Simulation summary

Crystal	Space group	System	Functional	Remark	Result
rock-salt hafnium nitride	-	neutral N-site vacancy (V(N)), N-rich limit	r2SCAN meta-GGA	-	unrelaxed formation energy 3.55 eV
C1 Si1 V3	Cmcm	neutral C-site vacancy (v(C)), C-rich limit	r2SCAN meta-GGA	-	unrelaxed formation energy 2.04 eV; change of net moment 0.0 μB
Mn6 Sc1 Sn6	P6/mmm	neutral Sc-site vacancy (V(Sc)), Sc-rich limit	r2SCAN meta-GGA	-	unrelaxed formation energy 2.28 eV; change of net moment 0.5 μB
Ba2NiSi3	P-62m	neutral Si vacancy, site 6k at 0.22 0.54 0.5, Si-rich	r2SCAN meta-GGA	-	unrelaxed formation energy 1.79 eV; change of net moment 0.0 μB
Cl5 O6 Si2 Sm3	C2/m	neutral Sm-site vacancy (V(Sm)), 8j site at (0.17, 0.25, 0.67), Sm-rich conditions	r2SCAN meta-GGA	-	unrelaxed formation energy 15.93 eV; change of net moment without 4f moments 1 μB
Ag1 Ba1 F6	P-1	neutral F-site vacancy (V(F)), F-rich chemical potentials, position 2i, (x, y, z) = (0.23, 0.33, 0.94)	r2SCAN meta-GGA	-	unrelaxed formation energy 1.97 eV; change of net moment 1 μB
In9 Ni4 Sm11	Cmmm	neutral Sm-site vacancy (V(Sm)), Sm-rich chemical potentials, position 4i, (x, y, z) = (0, 0.16, 0)	r2SCAN meta-GGA	-	unrelaxed formation energy 2.08 eV; change of net moment without 4f moments 0.0 μB
O5 Ta1 V1	P21/c	neutral vanadium-site vacancy (v(V)), 4e site (0.35, 0.24, 0.91), under V-rich conditions	r2SCAN meta-GGA	-	unrelaxed formation energy 17.62 eV; change of net moment 1 μB
Bi2 O1 Sr4	I4mm	neutral Sr-site vacancy (V(Sr)), Wyck. 4b, frac. coords. 0 0.5 0.16, Sr-rich environment	r2SCAN+rVV10	-	unrelaxed formation energy 4.66 eV; change of net moment 0.0 μB
P7 Rb3 S25 Ti3	P63	neutral P-site vacancy (V(P)), Wyckoff 6c, x = 0.13, y = 0.64, z = 0.51, phosphorus-rich	r2SCAN+rVV10	-	unrelaxed formation energy 7.07 eV; change of net moment 1 μB
MgZn3Se4	P-43m	neutral Zn vacancy, Zn-rich	r2SCAN meta-GGA	-	unrelaxed formation energy 4.13 eV
Ca2ZnSi2O7	P-421m	neutral O vacancy, site 8f at 0.08 0.19 0.78, O-rich	r2SCAN meta-GGA	-	unrelaxed formation energy 5.98 eV; change of net moment 0.0 μB
Co2 In1 Zr2	P4/mbm	neutral Zr-site vacancy (V(Zr)), Zr-rich limit	r2SCAN meta-GGA	ends as Co on Zr's site beside a vacancy of Co	unrelaxed formation energy 4.11 eV; change of net moment 0.3 μB
CuV2O6	P-1	neutral Cu vacancy, Cu-rich	r2SCAN meta-GGA	-	unrelaxed formation energy 5.47 eV; change of net moment -3 μB
Al5P3Se3	Pmm2	neutral P vacancy, site 1c at 0.5 0 0.75, P-rich	r2SCAN meta-GGA	-	unrelaxed formation energy 5.09 eV; change of net moment 1 μB
wurtzite zinc sulfide	P63mc	neutral Zn-site vacancy (V(Zn)), Zn-rich limit	r2SCAN meta-GGA	-	unrelaxed formation energy 4.72 eV
Mo1 Se8 W3	P-6m2	neutral Mo-site vacancy (V(Mo)), Mo-rich limit	r2SCAN+rVV10	-	unrelaxed formation energy 6.12 eV
La2MnAgAs2O2	P-4m2	neutral Ag vacancy, Ag-rich	r2SCAN meta-GGA	-	unrelaxed formation energy 1.07 eV; change of net moment -1 μB
manganese(II) phosphate (Mn3(PO4)2)	P21/c	neutral P-site vacancy (V(P)), P-rich limit	r2SCAN+U	-	unrelaxed formation energy 15.71 eV; change of net moment -1 μB
Ba1 Mn2 O5 Y1	P4/nmm	neutral O-site vacancy (V(O)), 8j site at (0.01, 0.01, 0.68), O-rich conditions	r2SCAN+U	-	unrelaxed formation energy 5.17 eV; change of net moment 0.4 μB
Ca3In2Si3O12 garnet	-	neutral O-site vacancy (V(O)), O-rich limit	r2SCAN meta-GGA	-	unrelaxed formation energy 6.15 eV; change of net moment 0.0 μB
tetragonal silver indium sulfide	-	neutral In-site vacancy (V(In)), In-rich limit	r2SCAN meta-GGA	-	unrelaxed formation energy 5.37 eV; change of net moment 1 μB
barium digermanate (BaGe2O5)	Cmce	neutral Ba-site vacancy (V(Ba)), Ba-rich limit	r2SCAN meta-GGA	-	unrelaxed formation energy 10.85 eV
yttrium oxycyanamide (Y2O2(CN2))	P-3m1	neutral O-site vacancy (V(O)), O-rich limit	r2SCAN meta-GGA	-	unrelaxed formation energy 7.01 eV; change of net moment 0.0 μB
Ge3Si2O(PO4)6	P-31c	neutral O vacancy, site 12i at 0.14 0.47 0.31, O-rich	r2SCAN meta-GGA	-	unrelaxed formation energy 5.16 eV; change of net moment 0.0 μB
Ga4 Mn1	Im-3m	neutral Mn-site vacancy (V(Mn)), Mn-rich limit	r2SCAN meta-GGA	-	unrelaxed formation energy 3.13 eV; change of net moment 3.9 μB
Ge1 Pd1 Zr1	Pnma	neutral Zr-site vacancy (V(Zr)), Zr-rich limit	r2SCAN meta-GGA	-	unrelaxed formation energy 4.18 eV; change of net moment 0.0 μB
Fe1 La1 N3	P-1	neutral La-site vacancy (V(La)), La-rich limit	r2SCAN meta-GGA	-	unrelaxed formation energy 6.51 eV; change of net moment 3.1 μB
double perovskite Ba2ZnOsO6	-	neutral O-site vacancy (V(O)), O-rich limit	r2SCAN meta-GGA	-	unrelaxed formation energy 3.93 eV; change of net moment 2 μB
Cu1 La1 Si1	P63/mmc	neutral Si-site vacancy (V(Si)), Si-rich limit	r2SCAN meta-GGA	-	unrelaxed formation energy 2.81 eV; change of net moment 0.0 μB
copper metaphosphate (CuP2O6)	C2/c	neutral O-site vacancy (V(O)), 8f site at (0.22, 0.41, 0.83), O-rich conditions	r2SCAN meta-GGA	-	unrelaxed formation energy 4.53 eV; change of net moment 0.0 μB
O3 Pd1 Sr2	Immm	neutral Sr-site vacancy (V(Sr)), Sr-rich limit	r2SCAN meta-GGA	-	unrelaxed formation energy 8.30 eV